Calculated properties

Crystal & Symmetry & System & Method & Remark & Result \\
\hline
hydroxylated monoclinic ZrO$_{2}$ ($\bar{1}$11) facet with 4.5 μ-OH groups per nm² & - & O atom (in C12H10Co2O6; bonded to C; one of 5 alike) of reacted dicobalt hexacarbonyl tert-butylacetylene (rearranged), adsorbate coverage of 0.75 per nm² & r2SCAN on r2SCAN+rVV10 geometries & other products may be lower; less sure, as electrons probably drifted into a level that the hole pulls down & q$_{Bader}$(O) with the core hole (hole charge included) -0.71 e; adsorbate's uptake of Bader electrons in response to core ionisation (overstates the charge transfer) 0.12 \\
hydroxylated anatase TiO$_{2}$ (001) facet with 4.7 singly coordinated OH groups per nm² & - & surface O atom (bonded to Ti; accepting an H bond from O; 0.4 Å below the adsorbate-free surface's top heavy atom) beside reacted Ti(NMe2)4 (turned into C8H25N4Ti (with H from the slab, on O)), adsorbate coverage of 0.78 per nm² & r2SCAN on r2SCAN+rVV10 geometries & the real surface's full reconstruction is left out; other products may be lower & net Bader charge of the oxygen atom in the ground state -1.06 e; q$_{Bader}$(O) with the core hole (hole charge included) -0.67 e \\
rhombohedral perovskite LaAlO$_{3}$ & - & $\mathrm{H_{i}}$–$\mathrm{Si_{Al}}$, q = 0 & r2SCAN meta-GGA & - & Bader effective charge of an individual O atom at a distance of 2.9 Å from the defect center -1.55 e; average Bader charge of 2 O atoms 3.1 Å from the defect center -1.56 e; Bader effective charge of an individual O atom at a distance of 3.2 Å from the defect center -1.55 e; Bader effective charge of an individual La atom at a distance of 3.3 Å from the defect center 2.14 e; Bader effective charge of an individual O atom at a distance of 3.3 Å from the defect center -1.56 e; Bader effective charge of an individual O atom at a distance of 3.4 Å from the defect center -1.50 e \\
HfZrO4 & Pc & La on Zr's site next to interstitial H, polar orthorhombic phase, Hf and Zr in alternate (001) planes, charge -2, atom: O with 2 Hf at 2.05 to 2.28 Å, 1 Zr at 2.17 Å, 1 La at 2.32 Å and 2 O at 2.37 to 2.38 Å, 2.3 Å from the defect & r2SCAN meta-GGA & - & net Bader charge on O in the ground state -1.32 e; defect-induced change in the Bader charge on oxygen 0.00 e \\
amorphous HfO$_{2}$ surface at a coverage of 6.7 F atoms per nm² & - & O atom (bonded to H and C, and to Hf of the surface; donating an H bond to F) of intact adsorbed iPrOH, adsorbate coverage of 0.84 per nm² & r2SCAN on r2SCAN+rVV10 geometries & one small patch, and a learned potential made the glass; the surface is metastable, as it has a lower form; a bond of the surface opens & net Bader charge of the oxygen atom in the ground state -1.25 e; q$_{Bader}$(O) with the core hole (hole charge included) -0.75 e; adsorbate's uptake of Bader electrons in response to core ionisation (overstates the charge transfer) 0.16 \\
a-HfO$_{2}$ between two TiN(001) contacts & - & O atom (bonded to 2 Hf at 2.03 to 2.17 Å and 1 Ti at 2.15 Å; bonded to the added Ti; 4.3 Å into the amorphous HfO2 from the electrode's outer plane) at Ti on Hf's site (2.1 Å into the amorphous HfO2 from the electrode's outer plane) in a stack & r2SCAN meta-GGA & one small model of the interface; the stack has a lower, rebuilt form & ground-state net Bader charge on the oxygen atom -1.35 e; change in the atom's electron count on creating its core hole, for bands within about 1 eV of the Fermi level 0.00 \\
bare hexagonal La2O3(0001) & - & surface O atom (bonded to 4 La; 0.8 Å below the adsorbate-free surface's top heavy atom) beside reacted HF (split into F (on La) and H (on O)), coverage 0.83 per nm² & r2SCAN on r2SCAN+rVV10 geometries & other products may be lower & net Bader charge of the oxygen atom in the ground state -1.36 e \\
beta-Ga$_{2}$O$_{3}$ & - & $\mathrm{Al_{Ga}}$–$\mathrm{Al_{Ga}}$, charge 0, on the Ga site with 6 O at 1.94 to 2.08 Å, atom: O with 2 Ga at 1.87 to 2.09 Å and 2 Al at 1.95 to 2.01 Å, 2.0 Å from the defect & r2SCAN meta-GGA & - & net Bader charge on O in the ground state -1.47 e; defect-induced change in the Bader charge on oxygen -0.16 e \\
(101) surface of α-cristobalite SiO$_{2}$ with a single-silanol density of 4.9 nm⁻² & - & surface O atom (bonded to Si, and to Si of the adsorbate; 0.3 Å below the adsorbate-free surface's top heavy atom) beside the adsorbed product of the step O-SiHMe(OEt)* + O3 → O-SiMe(OEt)(OOOH)* (earlier: SiHMe(OEt)2 binds at O-H and loses OEt as EtOH), adsorbate coverage of 0.61 per nm² & r2SCAN on r2SCAN+rVV10 geometries & the product may have lower forms & net Bader charge of the oxygen atom in the ground state -1.63 e; q$_{Bader}$(O) with the core hole (hole charge included) -0.91 e \\
bare β-Si3N4(0001) & - & O atom (bonded to C; O-C 1.14 Å; one of 3 alike) of intact adsorbed Mo(CO)6, coverage 0.67 per nm² & r2SCAN on r2SCAN+rVV10 geometries & the surface is metastable, as it has a lower form; at best metastable, as a reacted form is lower & net Bader charge of the oxygen atom in the ground state -1.13 e; q$_{Bader}$(O) with the core hole (hole charge included) -0.68 e; adsorbate's uptake of Bader electrons in response to core ionisation (overstates the charge transfer) 0.36; spread of initial-state O 1s binding-energy shifts over like sites (maximum minus minimum) 0.53 eV \\
hydroxyl-terminated α-Al$_{2}$O$_{3}$(0001) at a bridging OH coverage of 15.3 nm⁻² & - & surface O atom (bonded to 2 Al, and to Al of the adsorbate; accepting an H bond from O; 0.1 Å above the adsorbate-free surface's top heavy atom) beside the adsorbed product of the step O-AlEt2* + H2O2 → O-AlEt(OEt)* + H2O (earlier: AlEt3 monomer binds at O-H and loses Et as C2H6), adsorbate coverage of 0.73 per nm² & r2SCAN on r2SCAN+rVV10 geometries & the product may have lower forms & net Bader charge of the oxygen atom in the ground state -1.65 e; q$_{Bader}$(O) with the core hole (hole charge included) -0.93 e \\
HfSiO4 & I41/amd & Sc on Hf's site, charge -1 & r2SCAN meta-GGA & - & average Bader charge of 4 O atoms 2.1 Å from the defect center -1.49 e; average Bader charge of 4 O atoms 2.3 Å from the defect center -1.49 e; average Bader charge of 2 Si atoms 3.0 Å from the defect center 3.19 e; average Bader charge of 4 Hf atoms 3.6 Å from the defect center 2.73 e; Bader effective charge of an individual Si atom at a distance of 3.6 Å from the defect center 3.18 e \\
Mo(110)-(2×1)-O (θ = 1/2, 3-fold hollow sites) & - & surface O atom (bonded to 3 Mo, and to In of the adsorbate; 0.1 Å above the adsorbate-free surface's top heavy atom; one of 2 alike) beside the adsorbed product of the step InMe3 → InMe2* + Me*, adsorbate coverage of 0.89 per nm² & r2SCAN on r2SCAN+rVV10 geometries & the product may have lower forms & net Bader charge of the oxygen atom in the ground state -1.20 e; q$_{Bader}$(O) with the core hole (hole charge included) -0.81 e; spread of initial-state O 1s binding-energy shifts over like sites (maximum minus minimum) 0.10 eV \\
α-SnO & P4/nmm & Y on Sn's site next to Y on Sn's site, charge 0 & r2SCAN meta-GGA & - & Bader effective charge of an individual O atom at a distance of 0.9 Å from the defect center -1.42 e; Bader effective charge of an individual Sn atom at a distance of 1.8 Å from the defect center 1.24 e; Bader effective charge of an individual O atom at a distance of 2.1 Å from the defect center -1.34 e; Bader effective charge of an individual O atom at a distance of 3.1 Å from the defect center -1.34 e; Bader effective charge of an individual O atom at a distance of 3.3 Å from the defect center -1.34 e; Bader effective charge of an individual O atom at a distance of 3.4 Å from the defect center -1.36 e \\
fluorinated (111) surface of cubic bixbyite In$_{2}$O$_{3}$ with 3.4 bridging F atoms per nm² & - & surface O atom (bonded to H and 3 In; 0.7 Å below the adsorbate-free surface's top heavy atom) beside reacted HCl (split into Cl (on In) and H (on O)), adsorbate coverage of 0.56 per nm² & r2SCAN on r2SCAN+rVV10 geometries & other products may be lower & net Bader charge of the oxygen atom in the ground state -1.31 e; q$_{Bader}$(O) with the core hole (hole charge included) -0.85 e \\
adsorbate-free cubic-phase TaN(100) with structural distortion & - & O atom (bonded to C, and to Ta of the surface) of intact adsorbed EtCOOH, adsorbate coverage of 0.65 per nm² & r2SCAN on r2SCAN+rVV10 geometries & the thin slab distorts; the surface is metastable, as it has a lower form; at best metastable, as a reacted form is lower & net Bader charge of the oxygen atom in the ground state -1.23 e; q$_{Bader}$(O) with the core hole (hole charge included) -0.73 e; adsorbate's uptake of Bader electrons in response to core ionisation (overstates the charge transfer) 0.52 \\
ZrSiO4 & I41/amd & Al on Si's site next to F on O's site, charge 0, atom: O with 1 Al at 1.70 Å and 2 Zr at 2.05 to 2.22 Å, 1.7 Å from the defect & r2SCAN meta-GGA & - & net Bader charge on O in the ground state -1.43 e; defect-induced change in the Bader charge on oxygen 0.05 e \\
clean In$_{0.5}$Ga$_{0.5}$As(110) & - & O atom (bonded to C, and to Ga of the surface; accepting an H bond from O) of intact adsorbed acetylacetone (enol), adsorbate coverage of 0.69 per nm² & r2SCAN on r2SCAN+rVV10 geometries & the alloy is an ordered stand-in & net Bader charge of the oxygen atom in the ground state -1.24 e \\
cubic Sc2O3 & Ia-3 & Mg on Sc's site next to interstitial H, charge 0, on the Sc site with 6 O at 2.08 to 2.16 Å, atom: O with 3 Sc at 2.05 to 2.13 Å and 1 Mg at 2.09 Å, 2.1 Å from the defect & r2SCAN meta-GGA & - & net Bader charge on O in the ground state -1.41 e; defect-induced change in the Bader charge on oxygen -0.03 e \\
TiN(111) slab capped by a complete O plane in place of the next N plane, with one O–H bond per three capping O atoms & - & surface O atom (bonded to 3 Ti, and to Hf of the adsorbate; 0.2 Å above the adsorbate-free surface's top heavy atom) beside reacted Hf(NMe2)4 (turned into C8H27HfN4 (with H3 from the slab, on O)), adsorbate coverage of 0.62 per nm² & r2SCAN on r2SCAN+rVV10 geometries & an idealized termination; other products may be lower & net Bader charge of the oxygen atom in the ground state -1.35 e \\
clean Cu(111) & - & O atom (bonded to C and Al) of intact adsorbed Al(OMe)3, adsorbate coverage of 1.14 per nm² & r2SCAN on r2SCAN+rVV10 geometries & - & net Bader charge of the oxygen atom in the ground state -1.38 e; q$_{Bader}$(O) with the core hole (hole charge included) -0.79 e; adsorbate's uptake of Bader electrons in response to core ionisation (overstates the charge transfer) 0.47 \\
bare (111) slab of bixbyite-phase Y$_{2}$O$_{3}$ & - & O atom (in CHO2; bonded to C, and to Y of the surface) of reacted HCOOH (split into CHO2 (on Y) and H (on O)), adsorbate coverage of 0.52 per nm² & r2SCAN on r2SCAN+rVV10 geometries & other products may be lower; less sure, as electrons probably drifted into a level that the hole pulls down & q$_{Bader}$(O) with the core hole (hole charge included) -0.72 e; adsorbate's uptake of Bader electrons in response to core ionisation (overstates the charge transfer) 0.19 \\
O-covered Ir(111) (0.25 ML, fcc sites, 2×2) & - & O atom (bonded to C, and to 2 Ir of the surface) of intact adsorbed HCHO, adsorbate coverage of 0.98 per nm² & r2SCAN on r2SCAN+rVV10 geometries & at best metastable, as a reacted form is lower & net Bader charge of the oxygen atom in the ground state -0.91 e; q$_{Bader}$(O) with the core hole (hole charge included) -0.66 e; adsorbate's uptake of Bader electrons in response to core ionisation (overstates the charge transfer) 0.78 \\